Ge2BiInTe5 in Cm / DFT (PBEsol) (remark: doubtful: differences from other cells or methods may come from unequal k-meshes, smearings or other settings) / lowest zone-centre optic mode frequency (negative when imaginary) -54.00 1/cm
β-SnTe, -1% (111) biaxial strain / DFT (PBEsol) (remark: doubtful: the k-mesh, or the interpolation on it, may be too coarse) / lowest zone-centre optic mode frequency (negative when imaginary) 25.06 1/cm
BiSBr in P21/m, +1.6% biaxial strain in the (100) plane / MACE-MPA-0+D3(BJ) (machine-learned potential) / lowest zone-centre optic mode frequency (negative when imaginary) 40.24 1/cm
Pt5Ag in P4/mmm / r2SCAN meta-GGA / lowest zone-centre optic mode frequency (negative when imaginary) 43.26 1/cm
VMoN in P4/nmm / DFT (PBEsol) / lowest zone-centre optic mode frequency (negative when imaginary) 152.6 1/cm
RbCN in Pmmn, on the lattice of KCN / DFT (PBEsol) / lowest zone-centre optic mode frequency (negative when imaginary) 19.65 1/cm / average high-frequency dielectric constant 2.282 / isotropically averaged refractive index n(λ → ∞) 1.511
GeTe2 in P21/c / rVV10 / lowest zone-centre optic mode frequency (negative when imaginary) 25.33 1/cm
Ti3CuZn2 in P4/mmm / MACE-MPA-0 (machine-learned potential) / lowest zone-centre optic mode frequency (negative when imaginary) 100.1 1/cm